We ran DFT-r2SCAN on In3Si23 in Pm-3n, #223 (remark: has imaginary modes) and found that its highest phonon frequency is 477 cm-1.